Crystal, Symmetry, Case, Theory, Result
MgZn3O4, P3m1, +2.4% biaxial strain in the (0001) plane, r2SCAN+D3(BJ)-ATM, lowest optical phonon at the zone centre (negative if imaginary) 80.56 cm⁻¹; mean electronic relative permittivity 3.870; long-wavelength refractive index (mean over directions) 1.967
HgAc4LiGe2, R-3m, -, PET-MAD-S 1.6 (machine-learned potential), lowest optical phonon at the zone centre (negative if imaginary) 45.99 cm⁻¹